Computed values

At the optB88-vdW//rev-vdW-DF2 level, CH3OH(a) → CH3(a) + OH(a) on the molybdenum (110) surface (remark: the same calculation in rev-vdW-DF2 missed its lab check; a lower path, on which other bonds change too, may exist) shows an activation barrier relative to the adsorbed reactant of 1.02 eV and an apparent activation barrier, referenced to the gas-phase reactant of 0.15 eV.
At the PBEsol on r2SCAN geometries level, an extra Ru atom in amorphous Nb2O5 (charge +4, Fermi level at mid-gap, mean over cells' lowest sites) (remark: not checked against measurements; a learned potential made the glass; the glass settled further in some cells) shows an E_sol (ref. bulk Ru) of 0.28 eV and an insertion energy relative to an isolated Ru atom of -7.49 eV.
According to DFT (PBEsol), the band of the symmetric B-H stretch of BH2 bonded to two Si (one mode per cell) at the reacting site after the step BH3(g) + H* → BH2* + H2(g) (at a surface Si atom) on H-terminated Si(001)-(2×1) (2.4 nm² surface cell) (remark: the product may have lower forms) has an ω_harm of 2419 cm-1.
According to RPBE ΔSCF on r2SCAN+rVV10 geometries, a C atom (in CH3Ga; bonded to 3 H and Ga) of reacted GaMe3 (split into CH3Ga (on Ni and Si) and 2 × CH3 (on Si)) on clean NiSi(010) (Pnma setting, b the shortest axis) (θ = 0.89 nm⁻²) (remark: not checked against measurements; the thin slab distorts; the surface is metastable, as it has a lower form; other products may be lower) has a ΔBE(C 1s) vs. C bonded to 3 H and Ga in GaMe3(g) (adsorbate-free surface work function added) of -1.42 eV.